Mn6Ni16P7 (space group Fm-3m) by r2SCAN meta-GGA → bulk modulus 196 GPa